Relaxed structures from a DFT study of Mo substituting for Co at the coincidence interface of Si-terminated CoSi2(111) with two sheets of graphene

They can include metastable forms and reference structures, such as a clean host or a free molecule. Learned potentials proposed many of the starting structures, and made any amorphous part.

A periodic cell (Co31MoSi64), relaxed in r2SCAN+rVV10:
96
Lattice="10.6141 0 0 0 10.6141 0 0 0 10.6141" pbc="T T T"
Si 1.277 1.308 1.314
Si 9.296 1.31 1.316
Si 1.281 3.968 1.325
Si 9.293 3.965 1.321
Si 1.31 6.629 1.306
Si 3.96 6.604 1.314
Si 6.612 6.6 1.311
Si 9.264 6.631 1.309
Si 1.287 9.249 1.318
Si 9.285 9.245 1.313
Si 3.975 9.26 1.3
Si 6.6 9.264 1.302
Si 3.826 1.299 1.448
Si 6.741 1.29 1.444
Si 3.869 4.026 1.407
Si 6.703 4.026 1.407
Co 10.593 7.935 2.643
Co 5.287 7.959 2.607
Co 2.646 10.555 2.63
Co 7.93 10.556 2.631
Co 10.593 2.62 2.652
Co 5.285 2.65 2.668
Co 2.606 5.312 2.667
Co 7.965 5.311 2.665
Si 1.305 1.285 3.972
Si 3.96 1.308 3.998
Si 6.612 1.31 3.999
Si 9.269 1.28 3.968
Si 1.298 3.95 3.976
Si 3.951 3.969 3.994
Si 6.621 3.965 3.993
Si 9.274 3.955 3.978
Si 1.288 6.626 3.986
Si 3.969 6.628 3.964
Si 6.605 6.631 3.966
Si 9.284 6.621 3.984
Si 3.958 9.248 3.988
Si 6.615 9.245 3.984
Si 1.306 9.259 3.968
Si 9.268 9.261 3.971
Co 2.623 2.621 5.296
Co 7.95 2.62 5.294
Co 5.287 5.303 5.294
Co 10.593 5.28 5.294
Co 2.631 7.935 5.295
Co 7.942 7.935 5.294
Co 5.287 10.585 5.295
Co 10.593 10.582 5.295
Si 1.305 1.281 6.617
Si 3.959 1.309 6.592
Si 6.615 1.307 6.591
Si 9.268 1.284 6.622
Si 9.277 3.949 6.611
Si 1.297 3.956 6.615
Si 3.953 3.966 6.594
Si 6.62 3.968 6.597
Si 1.29 6.622 6.602
Si 3.968 6.632 6.625
Si 6.607 6.628 6.623
Si 9.283 6.626 6.605
Si 3.961 9.246 6.602
Si 6.615 9.248 6.604
Si 1.305 9.26 6.621
Si 9.268 9.258 6.62
Co 10.595 2.621 7.939
Co 5.286 2.651 7.921
Co 2.608 5.313 7.923
Co 7.967 5.31 7.922
Co 10.594 7.934 7.946
Co 5.287 7.959 7.983
Co 2.644 10.555 7.958
Co 7.929 10.556 7.961
Si 3.83 1.293 9.143
Si 6.744 1.297 9.141
Si 3.868 4.027 9.184
Si 6.705 4.025 9.182
Si 1.277 1.309 9.276
Si 9.298 1.307 9.273
Si 1.282 3.966 9.265
Si 9.292 3.968 9.269
Si 1.307 6.633 9.285
Si 3.962 6.601 9.275
Si 6.611 6.603 9.278
Si 9.266 6.627 9.281
Si 1.29 9.245 9.272
Si 9.285 9.248 9.274
Si 3.974 9.266 9.289
Si 6.602 9.257 9.285
Mo 5.288 2.512 10.602
Co 7.966 2.649 10.601
Co 2.607 2.651 10.602
Co 5.286 5.219 10.601
Co 10.594 5.302 10.602
Co 2.668 7.96 10.602
Co 7.906 7.958 10.601
Co 10.595 10.585 10.602

A periodic cell (Co31MoSi64), relaxed in r2SCAN+rVV10:
96
Lattice="10.6141 0 0 0 10.6141 0 0 0 10.6141" pbc="T T T"
Co 2.675 2.608 0.001
Co 7.857 2.587 0
Co 5.234 5.301 0.002
Co 2.677 7.996 0.001
Co 7.859 8.014 -0.001
Mo 5.977 10.605 0.003
Si 1.319 1.312 1.32
Si 4.059 1.306 1.313
Si 9.281 1.315 1.32
Si 1.291 3.957 1.306
Si 3.916 3.984 1.349
Si 6.572 4.033 1.344
Si 9.24 3.955 1.311
Si 1.293 6.649 1.302
Si 6.574 6.569 1.34
Si 9.237 6.647 1.314
Si 1.318 9.288 1.321
Si 4.06 9.299 1.309
Si 9.283 9.288 1.317
Si 3.917 6.62 1.35
Si 6.667 1.607 1.613
Si 6.67 8.994 1.616
Co 10.577 2.626 2.631
Co 2.561 5.303 2.647
Co 7.942 5.302 2.642
Co 10.576 7.976 2.631
Co 2.674 10.608 2.611
Co 7.859 10.608 2.593
Co 5.228 2.741 2.746
Co 5.229 7.863 2.747
Si 1.292 1.299 3.959
Si 3.919 1.338 3.989
Si 6.571 1.337 4.04
Si 9.238 1.307 3.959
Si 1.253 3.964 3.97
Si 3.87 4.009 4.014
Si 6.618 4.007 4.012
Si 9.256 3.967 3.974
Si 1.252 6.639 3.973
Si 3.869 6.596 4.012
Si 6.617 6.598 4.015
Si 9.258 6.636 3.971
Si 1.292 9.305 3.956
Si 3.917 9.265 3.993
Si 6.574 9.266 4.039
Si 9.237 9.296 3.963
Co 2.562 2.639 5.305
Co 7.941 2.638 5.307
Co 5.251 5.304 5.309
Co 10.567 5.301 5.307
Co 2.559 7.965 5.308
Co 7.941 7.965 5.307
Co 5.237 10.609 5.306
Co 10.554 10.609 5.308
Si 3.918 1.342 6.624
Si 6.574 1.335 6.575
Si 1.254 3.966 6.643
Si 3.869 4.004 6.6
Si 6.615 4.008 6.603
Si 9.259 3.966 6.642
Si 1.255 6.636 6.641
Si 3.867 6.601 6.604
Si 6.62 6.595 6.602
Si 9.257 6.638 6.643
Si 3.921 9.261 6.621
Si 6.572 9.268 6.576
Si 1.294 1.296 6.654
Si 9.236 1.31 6.653
Si 1.293 9.31 6.659
Si 9.238 9.293 6.651
Co 5.226 2.74 7.871
Co 5.229 7.864 7.87
Co 10.579 2.626 7.981
Co 2.561 5.302 7.97
Co 7.94 5.3 7.972
Co 10.579 7.977 7.981
Co 2.678 10.609 8.003
Co 7.859 10.61 8.02
Si 6.667 1.607 9.003
Si 6.672 8.995 9
Si 1.32 1.316 9.294
Si 4.061 1.302 9.307
Si 9.282 1.313 9.293
Si 1.293 3.951 9.31
Si 3.917 3.988 9.27
Si 6.573 4.032 9.273
Si 9.237 3.957 9.301
Si 3.919 6.617 9.267
Si 6.571 6.57 9.274
Si 9.24 6.644 9.297
Si 1.292 6.654 9.313
Si 1.321 9.286 9.293
Si 4.062 9.3 9.309
Si 9.281 9.291 9.294
Co 10.555 5.303 10.613
Co 10.597 10.609 10.613

A periodic cell (C84Co35MoSi72), relaxed in r2SCAN+rVV10 with the first 69 atoms held:
192
Lattice="5.6295 9.7506 0 -11.259 0 0 0 0 20.6422" pbc="T T T"
C -9.938 0.454 15.361
C -2.432 0.453 15.366
C -4.844 0.918 15.366
C -1.091 0.918 15.361
C -7.257 1.382 15.364
C -3.504 1.382 15.369
C -9.669 1.847 15.358
C -5.916 1.847 15.364
C -8.33 2.31 15.364
C -0.823 2.311 15.358
C -3.235 2.775 15.366
C 0.517 2.775 15.361
C -5.648 3.239 15.358
C -1.894 3.239 15.364
C -8.061 3.704 15.366
C -4.308 3.704 15.361
C -6.72 4.168 15.361
C 0.786 4.169 15.366
C -1.627 4.632 15.364
C 2.126 4.632 15.369
C -4.04 5.097 15.358
C -0.287 5.098 15.364
C -6.452 5.561 15.358
C -2.7 5.56 15.364
C -5.112 6.025 15.361
C 2.394 6.025 15.366
C -0.019 6.489 15.358
C 3.735 6.489 15.364
C -2.432 6.954 15.366
C 1.321 6.954 15.361
C -4.844 7.419 15.366
C -1.091 7.419 15.361
C -3.504 7.883 15.369
C 4.002 7.883 15.364
C -5.916 8.348 15.364
C 1.59 8.347 15.358
C -0.823 8.812 15.358
C 2.929 8.811 15.364
C -3.236 9.276 15.366
C 0.517 9.275 15.361
C -1.895 9.74 15.364
C 5.611 9.74 15.358
Si -9.134 0.296 18.769
Si -5.378 0.299 18.769
Si -1.629 0.3 18.769
Si -3.504 3.547 18.769
Si 0.252 3.55 18.769
Si -7.258 3.551 18.769
Si -5.378 6.8 18.769
Si -1.629 6.801 18.769
Si 2.125 6.797 18.769
Co -9.133 2.464 19.424
Co -5.382 2.466 19.424
Co -1.626 2.467 19.424
Co -7.255 5.717 19.424
Co -3.503 5.714 19.424
Co 0.248 5.716 19.424
Co -5.382 8.966 19.424
Co -1.626 8.968 19.424
Co 2.126 8.964 19.424
Si -7.257 1.382 20.189
Si -3.504 1.382 20.186
Si 0.249 1.382 20.189
Si -5.38 4.632 20.189
Si -1.627 4.632 20.189
Si 2.126 4.632 20.186
Si -3.504 7.883 20.186
Si 0.249 7.883 20.189
Si 4.002 7.883 20.189
Si -9.127 2.465 1.066
Si -5.393 2.475 1.069
Si -1.625 2.471 1.064
Si -7.252 5.714 1.066
Si -3.504 5.725 1.069
Si 0.248 5.718 1.066
Si -5.372 8.963 1.066
Si -1.635 8.965 1.07
Si 2.123 8.963 1.064
Co -3.516 1.39 1.827
Co 0.262 1.385 1.832
Co -1.626 4.634 1.845
Co 2.126 4.635 1.834
Co 0.25 7.882 1.844
Co 4.008 7.875 1.833
Co -7.266 1.374 1.856
Co -5.376 4.647 1.855
Co -3.509 7.887 1.862
Si -1.625 0.301 2.499
Si -9.141 0.299 2.631
Si -5.385 0.298 2.583
Si 0.255 3.549 2.576
Si -7.255 3.55 2.555
Si -3.504 3.554 2.584
Si -5.383 6.807 2.631
Si -1.63 6.802 2.572
Si 2.13 6.798 2.576
Si -3.552 1.403 4.112
Si 0.245 1.377 4.128
Si -1.621 4.635 4.139
Si 2.148 4.612 4.129
Si 0.245 7.865 4.138
Si 4 7.878 4.129
Si -7.281 1.342 4.159
Si -5.364 4.663 4.159
Si -3.526 7.888 4.169
Co -1.674 0.319 4.761
Co -7.224 3.524 4.838
Co -5.393 0.274 4.896
Co 0.269 3.544 4.878
Co -3.494 3.562 4.896
Co -1.639 6.8 4.87
Co 2.135 6.775 4.878
Co -9.185 0.289 4.969
Co -5.403 6.84 4.97
Si -5.346 2.441 5.648
Si -1.612 2.494 5.612
Si 0.233 5.721 5.637
Si 2.103 8.93 5.612
Si -9.109 2.474 5.665
Si -7.255 5.682 5.666
Si -3.511 5.732 5.671
Si -1.65 8.956 5.67
Si -5.451 9.002 5.782
Si -1.793 0.387 6.92
Si -7.136 3.475 7.097
Si -5.33 0.238 7.202
Si -3.429 3.527 7.201
Si 0.297 3.567 7.157
Si 2.13 6.74 7.157
Si -1.637 6.798 7.161
Si -9.183 0.315 7.282
Si -5.424 6.826 7.283
Co -3.49 5.724 7.945
Co 0.221 5.726 7.921
Co -1.633 8.941 7.944
Co -1.509 2.347 7.965
Co -5.305 2.417 7.951
Co -8.994 2.553 7.956
Co -7.268 5.546 7.958
Co 2.28 8.915 7.966
Mo -5.809 9.21 8.366
Si -7.193 1.353 8.594
Si -3.475 1.36 8.587
Si -5.327 4.585 8.586
Si -1.614 4.574 8.576
Si 2.051 4.671 8.61
Si -3.596 7.931 8.642
Si 0.302 7.89 8.569
Si 0.493 1.738 8.852
Si 3.81 7.488 8.86
C -6.27 0.347 12.012
C -2.518 0.348 12.023
C -8.683 0.812 12.023
C -4.93 0.812 12.012
C -7.343 1.277 12.012
C 0.163 1.277 12.04
C -9.754 1.741 12.038
C -2.249 1.741 12.022
C -4.663 2.205 12.014
C -0.91 2.206 12.035
C -7.074 2.67 12.018
C -3.322 2.67 12.013
C -5.734 3.133 12.02
C 1.773 3.134 12.037
C -8.147 3.598 12.03
C -0.641 3.598 12.027
C -3.054 4.063 12.013
C 0.7 4.062 12.032
C -5.466 4.526 12.027
C -1.713 4.527 12.013
C -7.878 4.991 12.036
C -4.125 4.991 12.022
C -6.538 5.455 12.039
C 0.967 5.455 12.028
C -1.444 5.921 12.016
C 2.308 5.919 12.033
C -3.857 6.383 12.025
C -0.105 6.384 12.024
C -6.269 6.847 12.041
C -2.517 6.848 12.018
C -4.929 7.311 12.034
C 2.575 7.312 12.031
C 0.163 7.777 12.022
C 3.917 7.776 12.035
C -2.249 8.242 12.02
C 1.503 8.242 12.025
C -4.662 8.704 12.03
C -0.909 8.706 12.02
C -3.321 9.17 12.024
C 4.184 9.171 12.031
C 1.772 9.634 12.018
C 5.524 9.634 12.033

A periodic cell (C84Co35MoSi72), relaxed in r2SCAN+rVV10 with the first 69 atoms held:
192
Lattice="5.6295 9.7506 0 -11.259 0 0 0 0 20.6422" pbc="T T T"
C -9.938 0.454 15.361
C -2.432 0.453 15.366
C -4.844 0.918 15.366
C -1.091 0.918 15.361
C -7.257 1.382 15.364
C -3.504 1.382 15.369
C -9.669 1.847 15.358
C -5.916 1.847 15.364
C -8.33 2.31 15.364
C -0.823 2.311 15.358
C -3.235 2.775 15.366
C 0.517 2.775 15.361
C -5.648 3.239 15.358
C -1.894 3.239 15.364
C -8.061 3.704 15.366
C -4.308 3.704 15.361
C -6.72 4.168 15.361
C 0.786 4.169 15.366
C -1.627 4.632 15.364
C 2.126 4.632 15.369
C -4.04 5.097 15.358
C -0.287 5.098 15.364
C -6.452 5.561 15.358
C -2.7 5.56 15.364
C -5.112 6.025 15.361
C 2.394 6.025 15.366
C -0.019 6.489 15.358
C 3.735 6.489 15.364
C -2.432 6.954 15.366
C 1.321 6.954 15.361
C -4.844 7.419 15.366
C -1.091 7.419 15.361
C -3.504 7.883 15.369
C 4.002 7.883 15.364
C -5.916 8.348 15.364
C 1.59 8.347 15.358
C -0.823 8.812 15.358
C 2.929 8.811 15.364
C -3.236 9.276 15.366
C 0.517 9.275 15.361
C -1.895 9.74 15.364
C 5.611 9.74 15.358
Si -9.134 0.296 18.769
Si -5.378 0.299 18.769
Si -1.629 0.3 18.769
Si -3.504 3.547 18.769
Si 0.252 3.55 18.769
Si -7.258 3.551 18.769
Si -5.378 6.8 18.769
Si -1.629 6.801 18.769
Si 2.125 6.797 18.769
Co -9.133 2.464 19.424
Co -5.382 2.466 19.424
Co -1.626 2.467 19.424
Co -7.255 5.717 19.424
Co -3.503 5.714 19.424
Co 0.248 5.716 19.424
Co -5.382 8.966 19.424
Co -1.626 8.968 19.424
Co 2.126 8.964 19.424
Si -7.257 1.382 20.189
Si -3.504 1.382 20.186
Si 0.249 1.382 20.189
Si -5.38 4.632 20.189
Si -1.627 4.632 20.189
Si 2.126 4.632 20.186
Si -3.504 7.883 20.186
Si 0.249 7.883 20.189
Si 4.002 7.883 20.189
Si -9.121 2.465 1.069
Si -5.368 2.472 1.072
Si -1.614 2.464 1.068
Si -7.24 5.718 1.066
Si -3.495 5.717 1.065
Si 0.262 5.716 1.067
Si -5.368 8.957 1.064
Si -1.62 8.96 1.071
Si 2.146 8.958 1.071
Co -3.486 1.379 1.848
Co 0.264 1.378 1.842
Co -1.614 4.633 1.843
Co 2.143 4.635 1.843
Co -3.497 7.875 1.849
Co 0.265 7.88 1.849
Co -7.245 1.379 1.85
Co -5.366 4.645 1.859
Co 4.025 7.875 1.852
Si -9.119 0.292 2.592
Si -5.363 0.298 2.586
Si -1.609 0.292 2.595
Si -7.239 3.55 2.583
Si -3.489 3.55 2.581
Si 0.266 3.547 2.57
Si -5.363 6.801 2.648
Si -1.616 6.799 2.585
Si 2.147 6.798 2.59
Si 0.274 1.371 4.132
Si -1.605 4.622 4.143
Si 2.158 4.622 4.143
Si -3.48 7.868 4.135
Si 4.031 7.867 4.138
Si -7.235 1.361 4.156
Si -3.469 1.36 4.153
Si -5.354 4.653 4.158
Si 0.279 7.864 4.153
Co -9.122 0.279 4.9
Co -5.348 0.278 4.886
Co -1.583 0.276 4.904
Co -7.222 3.54 4.884
Co -3.482 3.537 4.879
Co 0.278 3.536 4.866
Co -1.606 6.788 4.894
Co 2.164 6.786 4.901
Co -5.351 6.828 4.983
Si -9.093 2.46 5.639
Si -1.609 2.459 5.638
Si 0.279 5.704 5.64
Si -5.35 2.447 5.654
Si -7.233 5.688 5.681
Si -3.465 5.687 5.672
Si -5.348 8.982 5.714
Si -1.592 8.955 5.652
Si 2.153 8.953 5.663
Si -9.125 0.27 7.175
Si -5.336 0.255 7.186
Si -1.555 0.263 7.181
Si -7.221 3.536 7.184
Si -3.461 3.535 7.178
Si 0.288 3.549 7.158
Si -5.34 6.784 7.217
Si -1.595 6.765 7.19
Si 2.181 6.763 7.201
Co -9.09 2.411 7.928
Co -1.592 2.41 7.927
Co 0.291 5.704 7.911
Co -5.338 2.434 7.952
Co -7.197 5.697 7.976
Co -3.473 5.696 7.96
Co 2.23 8.943 7.969
Co -1.639 8.953 7.953
Si -7.194 1.374 8.559
Si -3.486 1.37 8.563
Si 0.288 1.476 8.57
Si -1.578 4.596 8.553
Si 2.158 4.595 8.561
Si 0.289 7.876 8.563
Si -5.337 4.535 8.676
Si -3.377 7.837 8.711
Si 3.99 7.834 8.744
Mo -5.297 6.771 9.791
C -5.462 5.386 11.834
C -4.112 5.855 11.832
C -3.845 7.253 11.817
C -4.926 8.191 11.816
C -8.945 0.292 11.911
C -1.442 0.291 11.947
C -0.097 0.757 11.928
C -4.657 3.069 11.945
C -7.067 3.534 11.943
C -3.311 3.537 11.932
C -5.73 3.985 11.912
C -8.144 4.466 11.945
C -3.036 4.923 11.889
C -1.704 5.393 11.921
C 3.372 5.854 11.918
C -6.542 6.322 11.854
C -1.436 6.791 11.919
C -6.273 7.724 11.854
C -2.497 7.722 11.883
C 3.91 8.658 11.929
C -2.238 9.111 11.92
C -4.654 9.59 11.873
C -3.851 0.752 11.993
C -6.262 1.217 11.98
C -2.512 1.218 11.974
C -8.678 1.682 11.954
C -4.924 1.68 11.986
C -7.334 2.144 11.963
C 0.172 2.148 11.967
C -9.749 2.609 11.97
C -2.241 2.611 11.964
C -0.902 3.076 11.971
C 1.777 4.003 11.973
C -0.633 4.466 11.964
C 0.708 4.931 11.973
C 0.974 6.322 11.966
C 2.311 6.786 11.95
C -0.097 7.254 11.958
C 2.579 8.185 11.961
C 0.169 8.646 11.979
C 1.51 9.112 11.992
C -0.901 9.573 11.97

A periodic cell (C84Co36Si72), relaxed in r2SCAN+rVV10 with the first 69 atoms held:
192
Lattice="5.6295 9.7506 0 -11.259 0 0 0 0 20.6422" pbc="T T T"
C -9.938 0.454 15.361
C -2.432 0.453 15.366
C -4.844 0.918 15.366
C -1.091 0.918 15.361
C -7.257 1.382 15.364
C -3.504 1.382 15.369
C -9.669 1.847 15.358
C -5.916 1.847 15.364
C -8.33 2.31 15.364
C -0.823 2.311 15.358
C -3.235 2.775 15.366
C 0.517 2.775 15.361
C -5.648 3.239 15.358
C -1.894 3.239 15.364
C -8.061 3.704 15.366
C -4.308 3.704 15.361
C -6.72 4.168 15.361
C 0.786 4.169 15.366
C -1.627 4.632 15.364
C 2.126 4.632 15.369
C -4.04 5.097 15.358
C -0.287 5.098 15.364
C -6.452 5.561 15.358
C -2.7 5.56 15.364
C -5.112 6.025 15.361
C 2.394 6.025 15.366
C -0.019 6.489 15.358
C 3.735 6.489 15.364
C -2.432 6.954 15.366
C 1.321 6.954 15.361
C -4.844 7.419 15.366
C -1.091 7.419 15.361
C -3.504 7.883 15.369
C 4.002 7.883 15.364
C -5.916 8.348 15.364
C 1.59 8.347 15.358
C -0.823 8.812 15.358
C 2.929 8.811 15.364
C -3.236 9.276 15.366
C 0.517 9.275 15.361
C -1.895 9.74 15.364
C 5.611 9.74 15.358
Si -9.134 0.296 18.769
Si -5.378 0.299 18.769
Si -1.629 0.3 18.769
Si -3.504 3.547 18.769
Si 0.252 3.55 18.769
Si -7.258 3.551 18.769
Si -5.378 6.8 18.769
Si -1.629 6.801 18.769
Si 2.125 6.797 18.769
Co -9.133 2.464 19.424
Co -5.382 2.466 19.424
Co -1.626 2.467 19.424
Co -7.255 5.717 19.424
Co -3.503 5.714 19.424
Co 0.248 5.716 19.424
Co -5.382 8.966 19.424
Co -1.626 8.968 19.424
Co 2.126 8.964 19.424
Si -7.257 1.382 20.189
Si -3.504 1.382 20.186
Si 0.249 1.382 20.189
Si -5.38 4.632 20.189
Si -1.627 4.632 20.189
Si 2.126 4.632 20.186
Si -3.504 7.883 20.186
Si 0.249 7.883 20.189
Si 4.002 7.883 20.189
Si -9.139 2.464 1.068
Si -5.387 2.466 1.071
Si -1.634 2.464 1.067
Si -7.262 5.715 1.066
Si -3.51 5.715 1.066
Si 0.243 5.717 1.066
Si -5.386 8.962 1.063
Si -1.635 8.964 1.069
Si 2.121 8.964 1.069
Co -3.509 1.38 1.849
Co 0.243 1.379 1.843
Co -5.386 4.638 1.848
Co -1.634 4.632 1.843
Co 2.12 4.633 1.841
Co -3.512 7.878 1.839
Co 0.242 7.882 1.848
Co 3.998 7.878 1.839
Co -7.266 1.379 1.85
Si -9.142 0.294 2.587
Si -5.388 0.298 2.592
Si -1.634 0.294 2.585
Si -7.262 3.549 2.575
Si -3.512 3.549 2.578
Si 0.243 3.547 2.571
Si -5.388 6.799 2.598
Si -1.637 6.798 2.581
Si 2.121 6.798 2.579
Si 0.228 1.371 4.132
Si -5.402 4.645 4.146
Si -1.649 4.62 4.141
Si 2.102 4.62 4.139
Si -3.518 7.875 4.121
Si 0.225 7.869 4.15
Si 3.973 7.874 4.121
Si -7.283 1.362 4.153
Si -3.522 1.363 4.152
Co -9.166 0.279 4.895
Co -5.404 0.282 4.897
Co -1.639 0.279 4.894
Co -7.273 3.539 4.874
Co -3.533 3.539 4.877
Co 0.226 3.535 4.87
Co -5.403 6.835 4.917
Co -1.659 6.79 4.889
Co 2.109 6.791 4.886
Si -9.145 2.46 5.642
Si -1.662 2.459 5.643
Si 0.225 5.708 5.641
Si -5.404 2.455 5.662
Si -7.302 5.686 5.654
Si -3.507 5.686 5.66
Si -5.403 8.988 5.679
Si -1.646 8.952 5.66
Si 2.097 8.954 5.655
Si -5.412 6.703 7.087
Si -9.193 0.264 7.175
Si -5.411 0.258 7.199
Si -1.625 0.266 7.171
Si -7.294 3.524 7.179
Si -3.523 3.524 7.182
Si 0.221 3.541 7.163
Si -1.668 6.765 7.193
Si 2.105 6.765 7.189
Co -9.163 2.4 7.932
Co -1.654 2.398 7.935
Co -7.289 5.675 7.946
Co 0.218 5.702 7.912
Co -5.41 2.448 7.96
Co -3.537 5.678 7.954
Co -1.725 8.943 7.96
Co 2.162 8.948 7.952
Si -7.261 1.37 8.575
Si -3.56 1.372 8.576
Si 0.223 1.468 8.597
Si -1.646 4.586 8.566
Si 2.083 4.586 8.564
Si 0.221 7.877 8.573
Si -5.414 4.586 8.69
Si 3.89 7.817 8.746
Si -3.465 7.82 8.758
Co -5.42 6.859 9.234
C -5.974 7.012 11.95
C -7.314 0.047 12.028
C -3.562 0.046 12.007
C -9.726 0.512 12.024
C -5.974 0.511 12.016
C -8.386 0.976 12.025
C -0.882 0.977 12.012
C -3.293 1.439 12.012
C 0.459 1.441 12.011
C -5.706 1.904 12.015
C -1.953 1.905 12.013
C -8.119 2.369 12.018
C -4.366 2.367 12.012
C -6.778 2.832 12.013
C 0.728 2.834 12.011
C -9.192 3.297 12.015
C -1.685 3.297 12.009
C -4.097 3.76 12.005
C -0.345 3.762 12.007
C -6.51 4.225 12.004
C -2.757 4.225 12.005
C -5.17 4.686 11.993
C 2.336 4.69 12.011
C -7.583 5.154 12.004
C -0.077 5.155 12.009
C -2.488 5.619 12.017
C 1.263 5.618 12.008
C -4.897 6.082 11.969
C -1.148 6.083 12.017
C -7.317 6.544 11.986
C -3.557 6.548 12.017
C 1.532 7.01 12.001
C -0.881 7.476 12.021
C 2.872 7.474 11.993
C -3.291 7.941 12.038
C 0.46 7.94 12.005
C -5.704 8.41 11.991
C -1.952 8.405 12.037
C -4.364 8.871 12.027
C 3.141 8.868 11.996
C 0.728 9.333 12.007
C 4.481 9.335 12.002

A periodic cell (C84Co35MoSi72), relaxed in r2SCAN+rVV10 with the first 69 atoms held:
192
Lattice="5.6295 9.7506 0 -11.259 0 0 0 0 20.6422" pbc="T T T"
C -9.938 0.454 15.361
C -2.432 0.453 15.366
C -4.844 0.918 15.366
C -1.091 0.918 15.361
C -7.257 1.382 15.364
C -3.504 1.382 15.369
C -9.669 1.847 15.358
C -5.916 1.847 15.364
C -8.33 2.31 15.364
C -0.823 2.311 15.358
C -3.235 2.775 15.366
C 0.517 2.775 15.361
C -5.648 3.239 15.358
C -1.894 3.239 15.364
C -8.061 3.704 15.366
C -4.308 3.704 15.361
C -6.72 4.168 15.361
C 0.786 4.169 15.366
C -1.627 4.632 15.364
C 2.126 4.632 15.369
C -4.04 5.097 15.358
C -0.287 5.098 15.364
C -6.452 5.561 15.358
C -2.7 5.56 15.364
C -5.112 6.025 15.361
C 2.394 6.025 15.366
C -0.019 6.489 15.358
C 3.735 6.489 15.364
C -2.432 6.954 15.366
C 1.321 6.954 15.361
C -4.844 7.419 15.366
C -1.091 7.419 15.361
C -3.504 7.883 15.369
C 4.002 7.883 15.364
C -5.916 8.348 15.364
C 1.59 8.347 15.358
C -0.823 8.812 15.358
C 2.929 8.811 15.364
C -3.236 9.276 15.366
C 0.517 9.275 15.361
C -1.895 9.74 15.364
C 5.611 9.74 15.358
Si -9.134 0.296 18.769
Si -5.378 0.299 18.769
Si -1.629 0.3 18.769
Si -3.504 3.547 18.769
Si 0.252 3.55 18.769
Si -7.258 3.551 18.769
Si -5.378 6.8 18.769
Si -1.629 6.801 18.769
Si 2.125 6.797 18.769
Co -9.133 2.464 19.424
Co -5.382 2.466 19.424
Co -1.626 2.467 19.424
Co -7.255 5.717 19.424
Co -3.503 5.714 19.424
Co 0.248 5.716 19.424
Co -5.382 8.966 19.424
Co -1.626 8.968 19.424
Co 2.126 8.964 19.424
Si -7.257 1.382 20.189
Si -3.504 1.382 20.186
Si 0.249 1.382 20.189
Si -5.38 4.632 20.189
Si -1.627 4.632 20.189
Si 2.126 4.632 20.186
Si -3.504 7.883 20.186
Si 0.249 7.883 20.189
Si 4.002 7.883 20.189
Si -9.137 2.467 1.067
Si -5.382 2.465 1.068
Si -1.625 2.472 1.067
Si -7.259 5.718 1.067
Si -3.503 5.715 1.064
Si 0.251 5.714 1.067
Si -5.387 8.97 1.059
Si -1.627 8.965 1.063
Si 2.122 8.96 1.067
Co -7.261 1.38 1.848
Co -3.501 1.379 1.841
Co 0.245 1.382 1.848
Co -5.381 4.634 1.846
Co 2.127 4.632 1.845
Co -3.507 7.884 1.827
Co 4.001 7.885 1.848
Co -1.626 4.642 1.852
Co 0.241 7.878 1.853
Si -9.135 0.317 2.602
Si -5.378 0.299 2.575
Si -1.633 0.3 2.595
Si -7.258 3.548 2.59
Si -3.502 3.546 2.574
Si 0.249 3.551 2.588
Si -5.398 6.787 2.599
Si -1.622 6.795 2.621
Si 2.122 6.797 2.587
Si -3.525 7.885 4.024
Si -7.259 1.394 4.142
Si -3.486 1.362 4.135
Si 0.267 1.4 4.13
Si -5.398 4.613 4.14
Si -1.617 4.64 4.146
Si 2.126 4.623 4.142
Si 3.987 7.843 4.13
Si 0.239 7.856 4.148
Co -9.121 0.307 4.918
Co -5.359 0.296 4.872
Co -1.63 0.29 4.913
Co -7.265 3.544 4.903
Co -3.497 3.515 4.872
Co 0.249 3.553 4.898
Co -5.39 6.768 4.914
Co 2.113 6.782 4.897
Co -1.67 6.813 4.961
Si -5.473 9.007 5.549
Si -9.13 2.475 5.673
Si -5.382 2.456 5.656
Si -1.623 2.463 5.659
Si -3.528 5.56 5.681
Si -7.272 5.694 5.671
Si 0.249 5.705 5.666
Si 2.119 8.948 5.659
Si -1.512 9.046 5.683
Mo -3.56 7.906 6.507
Si -1.561 0.247 7.225
Si -5.348 0.279 7.204
Si -7.263 3.541 7.208
Si -3.479 3.514 7.203
Si 0.267 3.544 7.191
Si 2.129 6.769 7.191
Si -9.07 0.414 7.293
Si -5.461 6.674 7.288
Si -1.491 6.709 7.261
Co -5.364 2.445 7.938
Co -1.613 2.404 7.954
Co -9.123 2.45 8.006
Co -7.248 5.698 8.004
Co -3.479 5.664 8.037
Co 0.294 5.678 7.979
Co -1.577 8.952 8.04
Co 2.173 8.967 7.952
Si -7.177 1.396 8.639
Si -3.513 1.376 8.581
Si 0.244 1.48 8.629
Si -5.363 4.541 8.63
Si -1.596 4.551 8.639
Si 3.905 7.823 8.63
Si 0.327 7.878 8.634
Si 2.155 4.605 8.663
Si -3.026 7.595 9.031
C -6.178 0.411 12.037
C -2.425 0.412 12.014
C -8.592 0.877 12.041
C -4.838 0.876 12.024
C -7.25 1.341 12.031
C 0.256 1.341 12.029
C -9.663 1.805 12.036
C -2.157 1.805 12.019
C -4.57 2.269 12.023
C -0.817 2.27 12.027
C -6.982 2.734 12.027
C -3.23 2.734 12.022
C -9.395 3.198 12.032
C -5.642 3.197 12.031
C -8.055 3.662 12.029
C -0.548 3.661 12.03
C -2.962 4.126 12.036
C 0.792 4.126 12.032
C -5.374 4.591 12.039
C -1.621 4.591 12.037
C -7.787 5.056 12.03
C -6.447 5.52 12.037
C 1.059 5.519 12.037
C 2.4 5.984 12.03
C -6.178 6.911 12.034
C 2.667 7.376 12.025
C 4.008 7.84 12.019
C 1.596 8.305 12.032
C -4.57 8.769 12.041
C 4.277 9.234 12.015
C -5.642 9.698 12.024
C 1.864 9.698 12.022
C -4.033 5.055 12.053
C -1.352 5.984 12.059
C -3.765 6.446 12.072
C -0.012 6.447 12.053
C -2.425 6.912 12.081
C -4.838 7.375 12.05
C 0.256 7.841 12.051
C -2.156 8.307 12.081
C -0.817 8.77 12.063
C -3.229 9.235 12.059
